First-principles data

Q: What does mBEEF give for tetragonal PdVNb$_6$ (I4/mmm)?
A: The average DOS within approximately ±0.4 eV of the Fermi level is 1.021 states/eV per atom.